Crystal, Case, Method, Remark, Activation barrier (from the adsorbed state) [eV], Transition-state energy (relative to the separated reactants) [eV], Reverse barrier (from the adsorbed products) [eV], "Overall barrier (largest rise from any state to a later one, desorption included) [eV]"
α-cristobalite SiO2(101) with 4.9 single silanols per nm², "reaction Ge-O-H* + GaMe3 → Ge-O-GaMe2* + CH4 (next cycle's ligand exchange; following O-H* + GeCl4 → O-GeCl3* + HCl and then O-GeCl3* + H2O → O-GeCl2(OH)* + HCl and then O-GeCl2(OH)* + H2O → O-GeCl(OH)2* + HCl and then O-GeCl(OH)2* + H2O → O-Ge(OH)3* + HCl; the grafted Ge is bonded to one O of the surface), 1.63 nm² cell", RPBE//r2SCAN+rVV10, r2SCAN+rVV10 missed its lab check on barriers, 0.64, 0.84, 1.48, 0.84